La2Zn2In3 (P21/m, no. 11) | r2SCAN (remark: doubtful: the average over energy may be far from the value at the Fermi level itself, and can even change the other way) | density of states within about 0.4 eV of the Fermi level: 0.412 states/eV per atom